DFT results

Q: What does r2SCAN+rVV10 give for Na$_{2}$ZrSnSe$_{4}$ (space group P2/m)?
A: The field gradient Vzz (Zr) is -6.38 ×10²¹ V/m², the field gradient's asymmetry (Zr) is 0.13, the quadrupole coupling size (Zr) is 27.1 MHz, the highest NQR line (Zr) is 8.12 MHz, the field gradient Vzz (Sn) is 1.96 ×10²¹ V/m² and the field gradient's asymmetry (Sn) is 0.00.

Q: What does r2SCAN+rVV10 give for BaTeSe$_{3}$ (space group Pnma)?
A: The field gradient Vzz (Ba) is -2.82 ×10²¹ V/m², the field gradient's asymmetry (Ba) is 0.09, the quadrupole coupling size (Ba) is 16.1 MHz, the highest NQR line (Ba) is 8.06 MHz, the field gradient Vzz (Te) is -27.8 ×10²¹ V/m² and the field gradient's asymmetry (Te) is 0.03.

Task: estimate the r2SCAN+U+rVV10 result for Rb$_{2}$FeCl$_{4}$ (space group I4/mmm).
Answer: field gradient Vzz (Rb) -1.00 ×10²¹ V/m², field gradient's asymmetry (Rb) 0.00, quadrupole coupling size (Rb) 3.23 MHz, highest NQR line (Rb) 1.61 MHz, field gradient Vzz (Fe) 18.1 ×10²¹ V/m² and field gradient's asymmetry (Fe) 0.00

Task: estimate the r2SCAN result for La$_{2}$Ag (space group I4/mcm).
Answer: field gradient Vzz (La) -12.4 ×10²¹ V/m², field gradient's asymmetry (La) 0.30, quadrupole coupling size (La) 61.6 MHz, highest NQR line (La) 13.1 MHz, field gradient Vzz (Ag) -3.84 ×10²¹ V/m² and field gradient's asymmetry (Ag) 0.00

Task: estimate the r2SCAN result for Y$_{2}$Pt$_{2}$Sn (space group Cmmm).
Answer: field gradient Vzz (Y) 4.03 ×10²¹ V/m², field gradient's asymmetry (Y) 0.64, field gradient Vzz (Sn) 15.7 ×10²¹ V/m² and field gradient's asymmetry (Sn) 0.72

Q: What does r2SCAN give for Fe$_{4}$Zn (space group I4/m)?
A: The field gradient Vzz (Fe) is 3.79 ×10²¹ V/m², the field gradient's asymmetry (Fe) is 0.45, the field gradient Vzz (Zn) is 1.36 ×10²¹ V/m², the field gradient's asymmetry (Zn) is 0.00, the quadrupole coupling size (Zn) is 4.02 MHz and the highest NQR line (Zn) is 1.21 MHz.

Q: What does r2SCAN+rVV10 give for Ga$_{4}$GeSb$_{2}$Te (space group I$\bar{4}$2m)?
A: The field gradient Vzz (Te) is -3.86 ×10²¹ V/m² and the field gradient's asymmetry (Te) is 0.00.

Task: estimate the r2SCAN result for HfCo$_{6}$Si$_{4}$ (space group P$\bar{6}$m2).
Answer: field gradient Vzz (Hf) -12.6 ×10²¹ V/m², field gradient's asymmetry (Hf) 0.00, quadrupole coupling size (Hf) 1023 MHz and highest NQR line (Hf) 219 MHz